First-principles data

1. tetragonal Ga$_{4}$AlP$_{2}$As$_{3}$ (100) surface (space group #119), t$_{film}$ = 5.9 Å: DFT-PBEsol theoretical band gap 0.17 eV
2. rhombohedral AlIn$_{2}$GaO$_{6}$ (aluminum indium gallium oxide) (space group #146): DFT (LDA) theoretical band gap 2.05 eV
3. monoclinic In$_{3}$GaAl$_{2}$P$_{2}$As$_{4}$ (space group #6): HSE06@PBE theoretical band gap 1.15 eV
4. triclinic Al$_{5}$GaAs$_{4}$Sb$_{2}$ (space group #1): DFT-PBE theoretical band gap 0.88 eV
5. Sb4Se3Te3 (space group Pm): PBE+D3(BJ) (remark: doubtful: the k-points may have missed a band edge, or a crossing of bands) theoretical band gap 0.45 eV; vs observed: Sb2Se1.5Te1.5 (alloy): optical gap 0.09 eV (optical properties)
6. Ag-Cu compound Ag$_{2}$Cu, thin (0001)-oriented layer, approx. thickness: 13 Å, orientation: {111} (parent cubic basis), substitution: Cd for outermost Ag: DFT-PBEsol theoretical band gap 0.00 eV
7. hexagonal Sr-In compound SrIn$_{2}$ (10$\bar{1}$0) surface (space group #194), t$_{film}$ = 8.7 Å: DFT-PBEsol theoretical band gap 0.00 eV
8. monoclinic SnSiGe$_{2}$S$_{8}$ (space group #5): DFT-PBE theoretical band gap 1.61 eV